First-principles data

Q: What does MS-B86bl give for the point defect V_Te^0 (site 4 of 4) in zirconium tin telluride Zr3SnTe8 (P63mc, No. 186) (24-atom cell, μ_i = μ_i(pure element)) (remark: doubtful: it includes the strain energy of another functional's geometry)?
A: The defect formation energy is 1.31 eV.

Task: estimate the hybrid DFT (HSE06) result for a neutral Se vacancy (site 1 of 6) in WMo3S2Se6 (Pm) (24-atom cell, from the pure elements) (remark: doubtful: it includes the strain energy of another functional's geometry).
Answer: defect formation energy 3.00 eV